First-principles data

| compound | symmetry | case | theory | remark | result |
|---|---|---|---|---|---|
| niobium nitride | P-6m2 | nickel in an interstitial position | RPBE on r²SCAN geometries | not checked against measurements | E_sol(Ni) vs. bulk Ni 5.75 eV |
| an extra Ag atom in amorphous SiOₓ with x = 1.5 | - | charge -1, Fermi level at mid-gap, mean over cells' lowest sites | DD-PBE0 on r²SCAN geometries | not checked against measurements; the glass is a bond-switching model | E_sol (ref. free Ag atom) 0.82 eV |
| single interstitial Sn atom in a-Si4O5N2 | - | +2 charge state, Fermi level at the middle of the gap, averaged over supercells using the most stable site in each | DD-PBE0 on r²SCAN geometries | not checked against measurements; a learned potential made the glass | E_sol (ref. free Sn atom) -1.14 eV |
| single interstitial Co atom in a-ZrSiO4 | - | +1 charge state, Fermi level at the middle of the gap, averaged over supercells using the most stable site in each | DFT-r2SCAN | not checked against measurements; a learned potential made the glass | E_sol vs. bulk Co 0.70 eV; E_sol (ref. free Co atom) -3.92 eV |
| Ni2Al3 | P-3m1 | N bound to the Al vacancy, most stable inequivalent Al site, 4 Al neighbours around N, a single Ni moved off its own site onto an Al site, including the vacancy formation energy, gaseous N2 as N source, Al removed to elemental Al | DFT-r2SCAN | not checked against measurements | solution energy without ZPE correction 2.98 eV; ZPE-corrected solution energy 3.00 eV |
| titanium disilicide | Cmcm | osmium-on-titanium substitution | RPBE on r²SCAN geometries | not checked against measurements | dissolution energy of Os with elemental bulk Os and Ti as reference states 2.60 eV |
| zirconium diboride | P6/mmm | rhodium-on-zirconium substitution | DFT-r2SCAN | not checked against measurements; may not be converged with the cell's size | dissolution energy of Rh with elemental bulk Rh and Zr as reference states 4.73 eV |
| single interstitial Ag atom in a-HfSiO4 | - | -1 charge state, Fermi level at the middle of the gap, averaged over supercells using the most stable site in each | DD-PBE0 on r²SCAN geometries | not checked against measurements; a learned potential made the glass | E_sol (ref. free Ag atom) 1.09 eV |
| La-atom interstitial in amorphous SiCN:H film material with hydrogen concentration of 21 at.% | - | charge state 0, averaged over the lowest-energy site in each cell | PBEsol on r²SCAN geometries | not checked against measurements; the glass is a bond-switching model; the guest binds to a flaw of the glass in some cells; the glass settled further in some cells | E_sol vs. bulk La -3.08 eV; E_sol (ref. free La atom) -7.83 eV |
| pentatitanium trisilicide | P63/mcm | potassium-on-titanium substitution, most stable of the symmetry-inequivalent sites | DFT-r2SCAN | not checked against measurements | dissolution energy of K with elemental bulk K and Ti as reference states 5.35 eV |
| Ta5N6 | P63/mcm | antimony-on-nitrogen substitution | DFT-r2SCAN | not checked against measurements; the ideal crystal is unstable in this method | E_sol(Sb) vs. bulk Sb and N2 7.44 eV |
| Ni3Si | Pm-3m | Cl trapped at a vacancy of Si, Cl next to 12 Ni, including the vacancy's formation, Cl taken from HCl with release of H2, removed Si referred to the pure element | RPBE on rescaled r²SCAN geometries | not checked against measurements | solution energy without ZPE correction 5.47 eV; E_sol incl. r2SCAN ZPE 5.45 eV |
| Ta2AlC | P63/mmc | Ti on Al's site | optB86b-vdW on r²SCAN geometries | not checked against measurements | dissolution energy of Ti with elemental bulk Ti and Al as reference states 0.52 eV |
| an extra Rh atom in amorphous SiO2 with one OH group to six Si | - | charge +3, Fermi level at mid-gap, mean over cells' lowest sites | HSE06 on r²SCAN geometries | not checked against measurements; the glass is a bond-switching model | E_sol (ref. free Rh atom) 4.08 eV |
| diniobium nitride | P-31m | iridium-on-niobium substitution | PBEsol on r²SCAN geometries | not checked against measurements | dissolution energy of Ir with elemental bulk Ir and Nb as reference states 2.73 eV |
| Ti2AlN | P63/mmc | interstitial F, most stable site, F next to 3 Al and 2 Ti, F taken from HF with release of H2 | PBEsol on rescaled r²SCAN geometries | not checked against measurements | solution energy without ZPE correction 0.38 eV; E_sol incl. r2SCAN ZPE 0.31 eV |
| CoAl | Pm-3m | Ar trapped at a vacancy of Co, Ar next to 8 Al and 6 Co, including the vacancy's formation, Ar taken from Ar gas, removed Co referred to the pure element | RPBE on rescaled r²SCAN geometries | not checked against measurements; run without spin, though r2SCAN would give the crystal moments | solution energy without ZPE correction 9.16 eV; E_sol incl. r2SCAN ZPE 9.20 eV |
| rhodium aluminide | Pm-3m | tungsten-on-aluminum substitution, chemical potentials bounded by the elemental phases or spontaneous vacancy formation, competing compounds not considered | DFT-r2SCAN | not checked against measurements | defect formation energy of dissolved W, Rh-rich chemical potentials, bulk W reference 1.85 eV; defect formation energy of dissolved W, Al-rich chemical potentials, bulk W reference 3.63 eV |
| niobium monocarbide | Fm-3m | N bound to the C vacancy, N neighboring 6 Nb, incl. C vacancy formation, μ_N from N2(g), μ_C from pure C | PBEsol on rescaled r²SCAN geometries | not checked against measurements; the defect's cell may have distorted, which slightly raises its energy | solution energy without ZPE correction -1.08 eV; E_sol incl. r2SCAN ZPE -1.08 eV |
| ditantalum nitride | P-31m | magnesium-on-tantalum substitution, chemical potentials bounded by the elemental phases or spontaneous vacancy formation, competing compounds not considered | RPBE on r²SCAN geometries | not checked against measurements | defect formation energy of dissolved Mg, Ta-rich chemical potentials, bulk Mg reference 1.01 eV; defect formation energy of dissolved Mg, N-rich chemical potentials, bulk Mg reference -0.17 eV |
| an extra In atom in amorphous Ni60Nb40 | - | relaxed from the largest voids, mean over sites | PBEsol on r²SCAN geometries | not checked against measurements; a learned potential made the glass | E_sol vs. bulk In 1.12 eV; saddle-point solution energy of the lowest-barrier hop vs. bulk In 2.60 eV |
| dinickel silicide | Pnma | titanium-on-nickel substitution, most stable of the symmetry-inequivalent sites | optB86b-vdW on r²SCAN geometries | not checked against measurements | dissolution energy of Ti with elemental bulk Ti and Ni as reference states 0.20 eV |
| tungsten carbide | P-6m2 | bismuth-on-tungsten substitution, chemical potentials bounded by the elemental phases or spontaneous vacancy formation, competing compounds not considered | PBEsol on r²SCAN geometries | not checked against measurements | defect formation energy of dissolved Bi, W-rich chemical potentials, bulk Bi reference 8.17 eV; defect formation energy of dissolved Bi, C-rich chemical potentials, bulk Bi reference 7.68 eV |
| Ta4N5 | I4/m | F bound to the N vacancy, most favorable of the nonequivalent N sites, F surrounded by 4 Ta and 12 N, counting the cost of creating the vacancy, F supplied by HF with H2 evolution, N chemical potential from its elemental phase | PBEsol on rescaled r²SCAN geometries | not checked against measurements | solution energy without ZPE correction 3.04 eV; E_sol incl. r2SCAN ZPE 2.96 eV |
| TaB2 | P6/mmm | interstitial Cr | optB86b-vdW on r²SCAN geometries | not checked against measurements; it pushes an atom of B off its site | E_sol(Cr) vs. bulk Cr 6.40 eV |
| purple plague | Fm-3m | silicon-on-aluminum substitution | optB86b-vdW on r²SCAN geometries | not checked against measurements | dissolution energy of Si with elemental bulk Si and Al as reference states 0.95 eV |
| tantalum | P42/mnm | palladium in an interstitial position | DFT-r2SCAN | not checked against measurements | E_sol(Pd) vs. bulk Pd 2.51 eV |
| ZrC | Fm-3m | Zn on Zr's site | RPBE on r²SCAN geometries | not checked against measurements | dissolution energy of Zn with elemental bulk Zn and Zr as reference states 6.23 eV |
| single interstitial Pd atom in a-MoN | - | starting positions at the largest voids, after relaxation, mean over sites | PBEsol on r²SCAN geometries | not checked against measurements; a learned potential made the glass; an estimate, as the glass settled further at some sites; the glass settled further at some sites | E_sol vs. bulk Pd 0.69 eV |
| niobium disilicide | P6222 | zinc-on-niobium substitution | PBEsol on r²SCAN geometries | not checked against measurements | dissolution energy of Zn with elemental bulk Zn and Nb as reference states 3.67 eV |
| divanadium nitride | P-31m | gallium-on-nitrogen substitution, most stable of the symmetry-inequivalent sites | DFT-r2SCAN | not checked against measurements | E_sol(Ga) vs. bulk Ga and N2 6.71 eV |
| IrSi | Pnma | Ti on Ir's site | RPBE on r²SCAN geometries | not checked against measurements | dissolution energy of Ti with elemental bulk Ti and Ir as reference states -0.03 eV |